Calculated properties

Formula & Symmetry & Case & Method & Remark & Result \\
\hline
hafnium (Hf) & P6$_3$/mmc, #194 & solute Pt atoms & r2SCAN meta-GGA & this method missed its lab check on differences between solutes & activation energy for vacancy-mediated diffusion at equilibrium, referenced to the most stable site 3.24 eV \\
amorphous In-Zn mixed oxide with a molar In-to-Zn ratio of 2:1 & - & In atom (neighbours O at 2.17, 2.18, 2.20, 2.24 and 2.27 Å; H at 1.84 Å; nearest metal In at 3.22 Å; 1.84 Å from the defect) at interstitial H (charge -1; as H on metal; nearest metals In at 1.8 Å, In at 2.0 Å, Zn at 2.9 Å, Zn at 3.1 Å and In at 3.4 Å) & r2SCAN ΔSCF & not checked against measurements; a learned potential made the glass; usually not the lowest form at this charge; without the cell's charged background, about 0.2 eV higher per unit of positive charge & In 3d XPS binding energy shift vs. the mean over In atoms in the defect-free film -0.29 eV \\
α-cristobalite SiO$_2$(101) with a surface NH$_2$ density of 4.9 nm⁻² & - & etch step (*O)3Si(NH2) + HF(g) → (*O)2SiF(NH2) + *OH (HF breaking the Si-O back bond), cell area 1.63 nm² & HSE06-D3(BJ)//r2SCAN+rVV10 with a CCSD(T) cluster correction & r2SCAN+rVV10 missed its lab check on barriers; a higher saddle may lie on the way; the saddle covers only a later part of the step; the surface is metastable, as it has a lower form & energy barrier from the adsorbed reactants to the transition state 1.54 eV; transition state energy E$_{TS}$ referenced to the free reactants 0.90 eV \\
CuAu-I ordered In$_{0.5}$Ga$_{0.5}$As & - & Sn-C pair ($\mathrm{Sn_{In}}$–$\mathrm{C_{As}}$), atomically ordered alloy, global-minimum geometry for each charge state q & HSE06 hybrid DFT & not checked against measurements & lowest eigenvalue of the elastic dipole tensor in charge state 0 (positive for lattice expansion) -12.7 eV; intermediate principal elastic dipole component, charge 0 (sign convention: positive = expansive) -12.6 eV; elastic dipole tensor, max. principal value (q = 0, > 0 for expansion) -10.8 eV \\
4H-silicon carbide & - & vanadium atom occupying a Si lattice site paired with a F atom occupying a C lattice site, 4H polytype, charge +1, spin 3/2, on the hexagonal site of C and the quasi-cubic site of Si, about C1 symmetry, nucleus: Si with 4 C at 1.85 to 1.89 Å, 3.16 Å from the atom with the most spin & DD-PBE0 on HSE06 geometries & this charge is never the stable one; a state with opposed spins is lower; the ground state is unsure & Voronoi spin population of the atom 0.013 electrons \\
Hf(MeCp)2(NH2) adsorbed on Hf/N-terminated HfN(100) & - & - & rev-vdW-DF2 & - & longest intra-adsorbate C-C bond length 1.49 Å; r(Hf–N) within the adsorbate 2.28 Å \\
C$_2$H$_5$ loss from Zn(C$_2$H$_5$)$_2$* to give Zn(C$_2$H$_5$)* and C$_2$H$_5$* on Rh(111) with a pre-existing adlayer of 5.0 C$_2$H$_5$ per nm² & - & supercell area of 1.01 nm² & harmonic transition-state theory on RPBE//rev-vdW-DF2 & the saddle has no imaginary mode on a rigid slab; getting through the layer probably has a higher barrier; the saddle is mainly another motion than the bond's breaking; may be too fast, as any rise to the separated fragments isn't counted & decadic logarithm of the reactive sticking coefficient at 300 °C in the absence of blocking by the layer -20.5 \\
trinickel silicide (Ni$_3$Si) & Pm-3m, #221 & vacancy-assisted Os migration, occupying the Ni lattice site, associated with a missing Ni atom & PBEsol on r2SCAN geometries & not checked against measurements; activation energies built on it missed their lab check & activation energy for migration in three dimensions 1.38 eV; maximum saddle-point energy of the dopant-moving jumps, with the lowest dopant–vacancy pair as zero 1.38 eV \\